Calculated properties

compound  space group  system  functional  result
Ti3W2Pt2C4  R-3m  -  r2SCAN meta-GGA  K0 274 GPa
CsY3F10(111) slab  Fm-3m  -  r²SCAN+rVV10  semilocal ionisation potential IP = E_vac − EV 8.83 eV; depth of the conduction band minimum below the vacuum level in semilocal DFT 0.99 eV
ThSn2S4  P2/c  neutral vacant S site (Va_S)  HSE06+D3  net moment change per monovacancy (ΔM_vac) 0.00 μB
Hf5Pt2Cu3In3Sn2  Cm  -  r2SCAN meta-GGA  mass density 11.21 g/cm³; signed distance to the hull of all other phases (positive above) 26 meV/atom; E_coh per atom 5.13 eV per atom
Er3SiSe2  Immm  -  r2SCAN meta-GGA  K0 81 GPa
YSc3Rh4Te4  P-43m  -  HSE06 hybrid DFT  calculated smallest direct gap 1.04 eV; calculated Eg (with SOC) 0.95 eV
Sb(TeO3)Cl  Pnma  -  r²SCAN+D4  K0 33 GPa
CoVO3  P-1  -  r²SCAN+U  atomic volume 10.1 A^3/atom
Ba2PdGeSi2  P21  -  r²SCAN+rVV10  enthalpy of formation -0.64 eV per atom
Pt2Be2Zn  P4/mbm  (210) surface  r2SCAN meta-GGA  r2SCAN molecular adsorption energy of CH4 -0.09 eV
Co18Au20Ge3(0001) slab  P3  -  r2SCAN meta-GGA  surface energy 0.66 J m-2
celestine (strontium sulphate)  Pnma  carriers: electrons  HSE06 with spin-orbit coupling where it matters, at 300 K  m*_DOS,e (HSE06) 0.48 m_0